Computed values

BaO2 (space group Cmcm) by PBEsol -> density ρ 4.705 g/cm^3, mean distance to the closest neighbouring atom 1.854 Å, length of lattice vector a 5.990 Å, b-axis lattice constant 7.728 Å, unit-cell edge length c 5.165 Å, mean distance d_avg of the 8 nearest atoms from the Ba site 2.672 Å [measured: BaO2 (tetragonal, I4/mmm): density 5.43 g/cm³]